First-principles data

Calculations on a sulfur monovacancy (VS) in germanium disulfide (P42/nmc, no. 137) with r2SCAN+rVV10 with HSE06 band edges yield a (-/0) charge transition level above the VBM of 1.57 eV and a (-/0) charge transition level below the CBM of 0.69 eV.
Calculations on C4H6CdN8S2 (P21/c) with r2SCAN+rVV10 yield an E_form of 0.04 eV atom⁻¹.
With hybrid DFT (HSE06), we obtain for a random alloy of Ba0.9Ca0.1MoO4 (I41/a) a computed band gap with SOC of 5.47 eV and a computed band gap bowing parameter of 0.47 eV.
Calculations on the (001) face of tin(IV) fluoride (I4/mmm, no. 139) (half a layer of F termination above SnF2) with r2SCAN+rVV10 yield an outward relaxation of surface F atoms relative to the slab center of -0.02 Å.
With DFT (r2SCAN), we obtain for the (110) face of TmPdGa2 (Cmcm, no. 63) (2 Ga termination above Pd) an outward relaxation of surface Ga atoms relative to the slab center of -0.14 Å.
With r2SCAN with HSE06 band edges, we obtain for hydrogen in an interstitial position (H_i) in scheelite-type calcium selenate a ZPL for capture of a valence-band hole (initial charge state 0) of 3.24 eV, a structural relaxation energy after a defect of charge 0 captures a hole of 1.93 eV, an average phonon energy for hole capture in charge state 0 of 48 meV, a lower limit of the Huang-Rhys parameter for hole capture at q = 0 of 40.3, a ΔEb (classical, nonradiative hole capture, q = 0) of 0.22 eV and an emission peak energy for radiative hole capture in charge state 0 of 1.31 eV.
Calculations on the (01-12) face of Ba4ZrO6 (R-3c, no. 167) (O termination above Ba and, on the other side, O termination above 2 Ba) with DFT (r2SCAN) yield a mean surface excess energy per unit area of 0.92 J/m2, an unoccupied surface-state position below the conduction band edge of 1.53 eV and a tensile surface stress averaged over both faces and all in-plane directions of -0.2 N/m.
Calculations on the (10-10) face of 1H-CaAlSi (half a layer of Ca termination above Al) with DFT (r2SCAN) yield a workfunction of 3.39 eV.
With DFT (r2SCAN), we obtain for dilute-limit Mn incorporation in Sr3Ir4Ga4 (I-43m, no. 217) (remark: it replaces Ir) a dissolution enthalpy under solute-saturated conditions of 0.08 eV, a misfit volume ΔV of 5.8 Å³ per solute atom and a solute magnetic moment of 3.8 Bohr magnetons.
With DFT (r2SCAN), we obtain for a self-trapped hole in Ag2Al2Se3S (C2) (remark: no self-trapped carrier was found) an energy gain upon self-trapping of 0.00 eV.
With DFT (r2SCAN), we obtain for a neutral sulfur monovacancy (VS) in Y6Ge3SeS2 (C2/m, no. 12) (S-rich) a formation energy before geometry optimization of 5.24 eV.
Calculations on Ta migration by the interstitial mechanism in LaAlO3 (R-3c) (rhombohedral, charge +2, unpaired electrons: 1) with DFT (r2SCAN) yield a 3D migration energy barrier Em of 1.37 eV.
Calculations on a calcium self-interstitial (Ca_i) in Ca5Ga6O14 (Cmc21, no. 36) with r2SCAN with HSE06 band edges (remark: further charges may be stable) yield a (0/2+) charge transition level above the VBM of 4.24 eV and a (0/2+) charge transition level below the CBM of 0.67 eV.
Calculations on the (10-11) surface of Ba3Ru2IrO9 (R-3m) (ending in half a plane of BaO over Ba) with DFT (r2SCAN) yield a specific surface energy of 0.85 J/m2.
With hybrid DFT (HSE06), we obtain for the (001) face of MnSnF4 (P-1, no. 2) (Sn termination above 2 F, from the bulk band edges) an IP of 6.29 eV.
Calculations on beryllium incorporated on the boron sublattice (BeB) in Ca3B2N4 (Pnnm, no. 58) (site 8h at 0.24 0.0 0.26) with r2SCAN with HSE06 band edges (remark: further charges may be stable) yield an emission FWHM at 300 K for electron capture in charge state 0 of 0.54 eV.